r²SCAN predicts that an O atom (bonded to 2 In and 2 Zn; 3.43 Å from the defect) at an O vacancy holding two H (charge +2; as one H on metal and a hydroxyl; the missing O was bonded to 2 In and 2 Zn; nearest metals In at 2.0 Å, Zn at 2.1 Å, In at 2.7 Å, Zn at 3.3 Å and Zn at 3.4 Å) in amorphous indium-zinc oxide (2:1 In:Zn) (remark: such values missed their lab check; a learned potential made the glass) has a ¹⁷O quadrupole coupling C_Q (eQV_zz/h) of 2.86 MHz and an EFG asymmetry parameter η of 0.83.
PBEsol on r²SCAN geometries predicts that Ag on Ta's site at the top of the slip by 1/2[1-11] on (110) in Ta (Im-3m) (remark: not checked against measurements) has a segregation energy at the site closest to the fault plane (negative = bound) of 0.059 eV.
r²SCAN+rVV10 gives SiH2(NHtBu)2 adsorbed on amorphous Si3N4 with 4.3 NH2 and 4.3 NH per nm² (coverage 0.43 per nm², intact) (remark: one small patch, and a learned potential made the glass; the surface is metastable, as it has a lower form) a d_min(H···N) of N-H···N hydrogen bonds, adsorbate H to acceptor of 2.28 Å and a largest Si-N bond length change upon adsorption of 0.011 Å.
ωB97M-V//ωB97X-D3(BJ) predicts that gas-phase bond cleavage in Mo(SiH₃)F₅⁻ yielding Mo(SiH₃)F₄ + F⁻ (remark: not checked against measurements) has a 0 K dissociation energy of 3.78 eV.
r²SCAN+rVV10 gives the etch step HCl(g) → Cl (on 1 Ir) + H (on 1 O) (HCl splitting its H-Cl bond, starting over Ir and O) on clean IrO₂(110) (1.20 nm² surface cell) (remark: not checked against measurements) a reaction energy relative to the separated reactants of -3.00 eV.
r²SCAN+rVV10 predicts that single Zn atom on free-standing monolayer 1H-WS₂ with a single W vacancy (remark: this method missed its lab check) has an adsorption energy at the most stable site, relative to the isolated atom (positive = bound) of 3.44 eV, a relative energy of the deepest site (zero: Zn atom in its bulk) of -1.76 eV and an energy at the most stable site relative to an adatom on the pristine sheet of -3.27 eV.
scalar-relativistic r²SCAN predicts that a single gas-phase pair of neutral Cs and Ta atoms (most stable electronic state found, E = 0 for the dissociated atoms) (remark: not checked against measurements; lacks spin-orbit coupling, which matters here) has an interaction potential at an internuclear distance of 2 Å of 5.481 eV, an interaction potential at an internuclear distance of 2.2 Å of 2.048 eV, an interaction potential at an internuclear distance of 2.4 Å of 0.372 eV, an interaction potential at an internuclear distance of 2.6 Å of -0.360 eV and an interaction potential at an internuclear distance of 2.8 Å of -0.797 eV.
HISS gives Ti_Zn-H complex near the a-Al₂O₃/a-InGaZn₄O₇ interface (depth in a-InGaZn₄O₇ = 2.3 Å, relative to interface 1) (remark: one site in one model; the glass itself may hold the carrier; includes a wider rearrangement of the stack; a lower state of another sort isn't counted; the same calculation in HSE06 missed its lab check) a (+3/+1) charge transition level above the VBM of amorphous InGaZn₄O₇ of 3.06 eV.
r²SCAN+rVV10 predicts that an adsorbed Ir cluster of 3 atoms on alpha-cristobalite SiO₂ (101) having 4.9 Si-H sites per nm² (best structure found, including reacted configurations) (remark: it reacts with the surface, and a lower structure may well be missing) has a r_min(Ir-Ir) within the cluster of 2.43 Å, a shortest adsorbate–H(surface) distance of 1.54 Å, a Bader charge transfer from the cluster to the support (positive when the cluster loses electrons) of -1.65 e, a cluster net spin magnetic moment from Hirshfeld analysis of 0.9 μ_B and a metal–support adhesion energy of the whole cluster, with the free cluster held in its adsorbed shape (positive if bound) of 8.13 eV.
r²SCAN+rVV10//rev-vdW-DF2 gives the CHCHCHCHCHCC adsorbate on Cu(111) (remark: the same calculation in rev-vdW-DF2 missed its lab check) a formation energy relative to CH₄(g) and H₂(g) of 10.78 eV.
HSE06 on r²SCAN+rVV10 geometries gives zinc blende GaN with Sc on 8.33% of the cation sites (stress-free, one quasi-random Ga44Sc4N48 cell) (remark: not checked against measurements) a relative energy (wurtzite phase = 0) of 27.8 meV per formula unit.
PBEsol gives Mg-doped wurtzite ZnO with Mg on 33.3% of cation sites ((0001) film, +1% epitaxial strain, one Zn₃₂Mg₁₆O₄₈ SQS supercell) (remark: not checked against measurements) a longitudinal sound velocity v33^D of 6.47 km/s.
PW6B95-D3(BJ)//ωB97X-D3(BJ) (ωB97X-V for some structures) gives the O-transfer channel of the gas-phase Ru(C₆H₆) + N₂O reaction leading to RuO(C₆H₆) + N₂ (remark: the same calculation in ωB97M-V missed its lab check on transition metals' reaction enthalpies) a molar reaction enthalpy ΔrH at T = 298 K of -310.1 kJ mol⁻¹.
HSE06 (relaxed in HSE06) gives a substitutional fluorine impurity (F_O) in amorphous In-Ga-Zn-O of composition In:Ga:Zn = 3:1:2 (at an O site originally bonded to Zn at 1.94 Å, Ga at 1.95 Å, Zn at 2.06 Å, In at 2.24 Å, Fermi level at the conduction band minimum, against ½F2 and ½O2) (remark: a learned potential made the glass; not checked against measurements; one site in one model; may include the glass's own relaxation) an E_form, charge state +1 of -0.59 eV.
HSE06 on r²SCAN geometries gives an O atom (bonded to 1 In, 1 Ga and 2 Zn at 1.96 to 2.13 Å) in amorphous oxide with a metal composition of In:Ga:Zn = 1:2:1 (defect-free, melt-quenched sample 2) (remark: such values missed their lab check; a learned potential made the glass) a ¹⁷O quadrupole coupling C_Q (eQV_zz/h) of 2.14 MHz.
transition-state theory on rev-vdW-DF2//r²SCAN+rVV10 gives the reaction Hf(OiPr)4 → Hf(OiPr)3* + OiPr* (Hf(OiPr)4 = tetraisopropoxohafnium) at a full inhibitor layer of bis(dimethylamino)dimethylsilane (bound by SiMe2(NMe2)2 → SiC4H12N* + C2H6N*; 1.3 per nm²), less one molecule per cell, on W(110) (clean surface) (supercell area 1.48 nm², p_gas = 10 Pa) (remark: not checked against measurements; the product can fall back, so it assumes a further step that takes 1 s; with estimated vibrations) a log10(net TOF / s⁻¹) at 150 °C, without competing reactions of -3.6, a log10(net TOF / s⁻¹) at 250 °C, without competing reactions of -2.9 and a log10(net TOF / s⁻¹) at 350 °C, without competing reactions of -2.5.